Simulation summary

InVP2Br2 [P-6m2], +1% biaxial strain in the (0001) plane, other dimensions held by SCAN -> density of states within about 0.2 eV of the Fermi level 0.549 states/eV per atom
TiPdZn2 [P4/mmm], +1.6% biaxial strain in the (100) plane, other dimensions held by GGA-PBE -> density of states within about 0.2 eV of the Fermi level 0.827 states/eV per atom, mean Fermi velocity 3.416 10⁵ m/s
RuBi2ScO6 [R3, rhombohedral] by SCAN -> density of states within about 0.2 eV of the Fermi level 0.399 states/eV per atom, spin polarisation near the Fermi level -99.98 %, largest spin moment on one atom 0.776 μB
AgInBi2 [Immm] by GGA-PBEsol -> density of states within about 0.2 eV of the Fermi level 0.491 states/eV per atom, mean Fermi velocity 8.588 10⁵ m/s
InCuSi [I4mm, tetragonal] by DFT-LDA -> density of states within about 0.2 eV of the Fermi level 0.414 states/eV per atom
ReVS2Te2 [P-6m2, hexagonal], biaxially strained by -0.75% in the (0001) plane by r2SCAN+rVV10 -> density of states within about 0.2 eV of the Fermi level 0.493 states/eV per atom
AlAg [P3m1, trigonal] by GGA-PBE -> density of states within about 0.2 eV of the Fermi level 0.286 states/eV per atom
Hg2CaSb2 [I4/mmm, tetragonal], under an applied pressure of 4 GPa by r2SCAN+rVV10 -> density of states within about 0.2 eV of the Fermi level 0.433 states/eV per atom
Ti3C2 MXene [P63/mmc, hexagonal], under an applied pressure of 8 GPa by GGA-PBEsol (remark: doubtful) -> density of states within about 0.2 eV of the Fermi level 0.275 states/eV per atom
MoW2TaP4 [Cm, monoclinic], biaxially strained by +1.6% in the (001) plane by GGA-PBE -> density of states within about 0.2 eV of the Fermi level 0.456 states/eV per atom
Zn6AgAu [R-3m, rhombohedral], under an applied pressure of 5 GPa by GGA-PBE -> density of states within about 0.2 eV of the Fermi level 0.198 states/eV per atom
Fe2BSb [P21] by GGA-PBE -> density of states within about 0.2 eV of the Fermi level 0.669 states/eV per atom, spin polarisation near the Fermi level -39.87 %, largest spin moment on one atom 2.315 μB